At the r²SCAN level, Rb2CdGeSe4 [C2, monoclinic] shows a CBM effective mass of 0.61 m_e.
According to HSE12s, YCuS2 [C2/m, monoclinic] (in the YCuSe2 lattice) has a calculated direct gap Eg,dir of 3.041 eV.
At the r²SCAN level, Ta5Nb2 [I4/mmm, tetragonal] (-3% biaxial strain parallel to (001)) shows a unit-cell parameter a of 3.204 Å, a length of lattice vector c of 24.03 Å, a D_calc of 14.68 g/cc, a mean distance to the closest neighbouring atom of 2.837 Å, a shortest Ta–neighbor distance in the first coordination shell of 2.839 Å and a longest center-to-vertex distance in the Ta coordination polyhedron of 2.852 Å.
At the HSE level, HfTaCN [P3m1] (on the lattice of HfMoCN) shows an electronic DOS in a window of about ±0.2 eV centered on the Fermi energy of 0.325 states/eV per atom.